Task: estimate the PBEsol+D3 result for K2Cd2F2BrCl3 [Pm] (remark: doubtful: it includes the strain energy of another functional's geometry).
Answer: formation energy referenced to the P21/m phases of KCdFCl2 and KCdFBr2 7.275 meV atom⁻¹